Computed values

[r²SCAN + Boltzmann transport with a constant mean free path] alpha-V3S, geometry optimized at the r²SCAN level (remark: this method missed its lab check; the bands' parts of the mean Hall coefficient nearly cancel, so unequal scattering could change even its sign): ordinary R_H (B ∥ a, B → 0, 295 K) = -1.05 ×10⁻¹⁰ m³/C, 295 K low-field ordinary Hall coefficient (B along c, electrons negative, holes positive) = -2.31 ×10⁻¹⁰ m³/C, direction-averaged ordinary low-field Hall coefficient R_H at 295 K (negative for electrons) = -1.47 ×10⁻¹⁰ m³/C
[r²SCAN + Boltzmann transport with electron-phonon scattering] TaH2 (#225) (remark: this method missed its lab check on Hall coefficients for a constant mean free path): low-field Hall coefficient R_0 at T = 295 K = -2.45 ×10⁻¹⁰ m³/C, 295 K carrier Hall mobility (phonon scattering only) = 12 cm2/V·s
[PBEsol + Boltzmann transport with a constant relaxation time] ScPdGa (#62), r²SCAN meta-GGA geometry, axes labelled c, a, b from longest to shortest (remark: the same calculation in r2SCAN missed its lab check on Hall coefficients for a constant mean free path; a component's sign depends on the scattering that is assumed; so anisotropic that a polycrystal's value can lie far from the mean): ordinary R_H (B ∥ a, B → 0, 295 K) = 4.39 ×10⁻¹⁰ m³/C, ordinary Hall coefficient for B ∥ b and ω_cτ ≪ 1 at 295 K (R_H < 0 for electrons) = 1.16 ×10⁻¹⁰ m³/C, 295 K low-field ordinary Hall coefficient (B along c, electrons negative, holes positive) = 0.571 ×10⁻¹⁰ m³/C, direction-averaged ordinary low-field Hall coefficient R_H at 295 K (negative for electrons) = 2.04 ×10⁻¹⁰ m³/C
[HSE06 + Boltzmann transport with a constant relaxation time] β-Ca, geometry optimized at the r²SCAN level (remark: the same calculation in r2SCAN missed its lab check on Hall coefficients for a constant mean free path; the lattice has imaginary phonons at 295 K in one or more functionals): low-field Hall coefficient R_0 at T = 295 K = -1.34 ×10⁻¹⁰ m³/C
[PBEsol + Boltzmann transport with a constant mean free path] pyrite-type OsO2, geometry optimized at the r²SCAN level (remark: the same calculation in r2SCAN missed its lab check): low-field Hall coefficient R_0 at T = 295 K = 5.76 ×10⁻¹⁰ m³/C
[LAK + Boltzmann transport with a constant mean free path] TiAs (#194), geometry optimized at the r²SCAN level (remark: the same calculation in r2SCAN missed its lab check): ordinary R_H (B ∥ a, B → 0, 295 K) = -1.08 ×10⁻¹⁰ m³/C, 295 K low-field ordinary Hall coefficient (B along c, electrons negative, holes positive) = -3.52 ×10⁻¹⁰ m³/C, direction-averaged ordinary low-field Hall coefficient R_H at 295 K (negative for electrons) = -1.89 ×10⁻¹⁰ m³/C
[LAK + Boltzmann transport with a constant relaxation time] 6H-CaAlSi (#194), geometry optimized at the r²SCAN level (remark: the same calculation in r2SCAN missed its lab check on Hall coefficients for a constant mean free path; the mean Hall coefficient's sign depends on the scattering that is assumed; so anisotropic that a polycrystal's value can lie far from the mean): ordinary R_H (B ∥ a, B → 0, 295 K) = 2.99 ×10⁻¹⁰ m³/C, 295 K low-field ordinary Hall coefficient (B along c, electrons negative, holes positive) = -0.608 ×10⁻¹⁰ m³/C, direction-averaged ordinary low-field Hall coefficient R_H at 295 K (negative for electrons) = 1.79 ×10⁻¹⁰ m³/C
[r²SCAN + Boltzmann transport with a constant mean free path] YRuSi (Pnma), r2SCAN structure, axes b < a < c (remark: this method missed its lab check; so anisotropic that a polycrystal's value can lie far from the mean): ordinary R_H (B ∥ a, B → 0, 295 K) = 4.01 ×10⁻¹⁰ m³/C, ordinary Hall coefficient for B ∥ b and ω_cτ ≪ 1 at 295 K (R_H < 0 for electrons) = 9.26 ×10⁻¹⁰ m³/C, 295 K low-field ordinary Hall coefficient (B along c, electrons negative, holes positive) = 5.89 ×10⁻¹⁰ m³/C, direction-averaged ordinary low-field Hall coefficient R_H at 295 K (negative for electrons) = 6.39 ×10⁻¹⁰ m³/C
[LAK + Boltzmann transport with a constant mean free path] Rh6Sn4B (#194), geometry optimized at the r²SCAN level (remark: the same calculation in r2SCAN missed its lab check; a component's sign depends on the scattering that is assumed; so anisotropic that a polycrystal's value can lie far from the mean): ordinary R_H (B ∥ a, B → 0, 295 K) = 8.96 ×10⁻¹⁰ m³/C, 295 K low-field ordinary Hall coefficient (B along c, electrons negative, holes positive) = 1.44 ×10⁻¹⁰ m³/C, direction-averaged ordinary low-field Hall coefficient R_H at 295 K (negative for electrons) = 6.45 ×10⁻¹⁰ m³/C
[LAK + Boltzmann transport with a constant relaxation time] HgTl (Pm-3m), r2SCAN structure (remark: the same calculation in r2SCAN missed its lab check on Hall coefficients for a constant mean free path): low-field Hall coefficient R_0 at T = 295 K = -2.37 ×10⁻¹⁰ m³/C
[r²SCAN + SOC + Boltzmann transport with a constant mean free path] AgBi6S9 (#12), r²SCAN meta-GGA geometry, axes labelled c, a, b from longest to shortest (remark: the same calculation in r2SCAN missed its lab check; without dispersion, so weakly bound layers or chains may lie too far apart; a component's sign depends on the scattering that is assumed; so anisotropic that a polycrystal's value can lie far from the mean; numerically unsure, as it hardly conducts in one direction): direction-averaged ordinary low-field Hall coefficient R_H at 295 K (negative for electrons) = -65.1 ×10⁻¹⁰ m³/C
[r²SCAN + Boltzmann transport with a constant relaxation time] NiRhAs (P4/nmm), r2SCAN structure (remark: this method missed its lab check on Hall coefficients for a constant mean free path): ordinary R_H (B ∥ a, B → 0, 295 K) = -3.83 ×10⁻¹⁰ m³/C, 295 K low-field ordinary Hall coefficient (B along c, electrons negative, holes positive) = 2.28 ×10⁻¹⁰ m³/C, direction-averaged ordinary low-field Hall coefficient R_H at 295 K (negative for electrons) = -1.80 ×10⁻¹⁰ m³/C
[LAK + Boltzmann transport with a constant mean free path] C15 HfW2 (#227), geometry optimized at the r²SCAN level (remark: the same calculation in r2SCAN missed its lab check; the mean Hall coefficient's sign depends on the scattering that is assumed): low-field Hall coefficient R_0 at T = 295 K = -3.46 ×10⁻¹⁰ m³/C
[HSE06 + Boltzmann transport with a constant relaxation time] beta-Ta2N, geometry optimized at the r²SCAN level (remark: the same calculation in r2SCAN missed its lab check on Hall coefficients for a constant mean free path; so anisotropic that a polycrystal's value can lie far from the mean): ordinary R_H (B ∥ a, B → 0, 295 K) = -2.03 ×10⁻¹⁰ m³/C, 295 K low-field ordinary Hall coefficient (B along c, electrons negative, holes positive) = 1.11 ×10⁻¹⁰ m³/C, direction-averaged ordinary low-field Hall coefficient R_H at 295 K (negative for electrons) = -0.981 ×10⁻¹⁰ m³/C
[r²SCAN + SOC + Boltzmann transport with a constant mean free path] LuB4 (P4/mbm), r2SCAN structure (remark: the same calculation in r2SCAN missed its lab check; so anisotropic that a polycrystal's value can lie far from the mean): ordinary R_H (B ∥ a, B → 0, 295 K) = -1.68 ×10⁻¹⁰ m³/C, 295 K low-field ordinary Hall coefficient (B along c, electrons negative, holes positive) = -11.5 ×10⁻¹⁰ m³/C, direction-averaged ordinary low-field Hall coefficient R_H at 295 K (negative for electrons) = -4.93 ×10⁻¹⁰ m³/C
[HSE06 + Boltzmann transport with a constant mean free path] MgCu4Sn (F-43m), r2SCAN structure (remark: the same calculation in r2SCAN missed its lab check; the mean Hall coefficient's sign depends on the scattering that is assumed): low-field Hall coefficient R_0 at T = 295 K = 4.09 ×10⁻¹⁰ m³/C